crystal & system & method & remark & (+1/0) charge transition level above the Ge VBM [eV] \\
\hline
interstitial H near the interface of GeO2 on Ge(001) & 0.3 Å into the amorphous GeO2 from interface 2, bonded to 1 O at charge +1, bonded to 1 O at charge -1 & TASK & one site in one model; a metastable level in HSE06; the H stays a proton, with its electrons on the stack's own atoms; the same calculation in HSE06 missed its lab check & 0.65 \\